Computed values

| Crystal | Space group | Functional | Formation energy from the elements [eV atom⁻¹] |
|---|---|---|---|
| GaIn2As3 | P3m1, no. 156 | PET-OMAD-S (machine-learned potential) | -0.2 |